DFT results

Formula, Symmetry, Functional, Small-sphere absorption in water over the 400–700 nm range [μm²/μm³], Small-sphere absorption in water over the 700–1350 nm range [μm²/μm³]
As3 La2 Ni4 Sn1, No. 115, r²SCAN, 17, 7.8